Simulation summary

- La6RuIr2Au (R3): r2SCAN meta-GGA volume 31 Å³/atom
- monoclinic MnPtSbO6 (Pc): r²SCAN+U nearest neighbours (Mn–O) 1.92 Å, nearest neighbours (Pt–O) 1.97 Å, nearest neighbours (Sb–O) 1.97 Å
- orthorhombic ScCo2GeC (Cmcm): r2SCAN meta-GGA unscreened plasma energy of free electrons 3.08 eV, least unscreened plasma energy over polarisations 2.70 eV, lowest plasmon 8.78 eV, sunlight absorbed by an opaque piece 49 %, daylight through a 10 nm film 25 %, width of hyperbolic range 0.00 eV
- hexagonal HfTiB4 (P6/mmm): r2SCAN meta-GGA electrons per atom (filled shells, Hf 5d) 3.0, band centre from the Fermi level (filled shells, Hf 5d) -4.25 eV, electrons per atom (filled shells, Ti 3d) 2.9, band centre from the Fermi level (filled shells, Ti 3d) -3.36 eV, electrons per atom (filled shells, B 2p) 2.5, band centre from the Fermi level (filled shells, B 2p) -5.32 eV
- BaRhGa2 (Cmcm): r2SCAN meta-GGA mean Bader charge (Ba) 1.19 e, mean Bader charge (Rh) -1.10 e, mean Bader charge (Ga) -0.05 e
- trigonal YbAs2O6 (P-31m): r2SCAN meta-GGA nearest neighbours (As–O) 1.86 Å, nearest neighbours (Yb–O) 2.36 Å
- orthorhombic La(CN2)F (Cmcm): r2SCAN meta-GGA shear modulus 41.4 GPa, Young's modulus 110 GPa, Poisson ratio 0.33, density 4.95 g/cm³, hydrostatic bulk modulus 104 GPa, universal anisotropy index 0.37
- BaMg4Au2 (P42/mnm): r2SCAN meta-GGA states at the Fermi level 0.43 per eV per atom
- orthorhombic Ba3Mg4Sn4 (Immm): r2SCAN meta-GGA states at Fermi level with spin-orbit coupling 0.12 per eV per atom
- rhombohedral CaIn12Sn6 (R-3): r2SCAN meta-GGA states at the Fermi level 0.45 per eV per atom
- Pd2CuIn (Pmmn): r2SCAN meta-GGA states at the Fermi level per eV per atom of its element (Pd 4d) 0.19, states at the Fermi level per eV per atom of its element (Cu 3d) 0.10, states at the Fermi level per eV per atom of its element (In 5s) 0.065, states at the Fermi level per eV per atom of its element (In 5p) 0.40
- orthorhombic Mg5Rh6Al (Immm): r2SCAN meta-GGA reflectance (450 nm) 50 %, reflectance (550 nm) 54 %, reflectance (633 nm) 56 %, reflectance (650 nm) 55 %